{"compound": "tetragonal SrS3", "space_group": "P-421m, no. 113", "system": "S-site vacancy (V_S), atomic position 4e: 0.18, 0.68, 0.47", "method": "r²SCAN with HSE06 band edges", "remark": "further charges may be stable", "(+1/0) level relative to the valence band maximum [eV]": 0.46, "donor ionization energy (+1/0) [eV]": 2.12, "acceptor ionization energy (0/−1) [eV]": 2.31, "(0/−1) level's depth below the conduction band minimum [eV]": 0.28}